Simulation summary

GaCuOS [P2₁/c] by HSEsol => calculated energy band gap 1.1 eV
Fe4GaAl5 [P4/mmm], (110) surface, 6.2 Å film by HSE12 => total magnetic moment per atom 1.0 μB per atom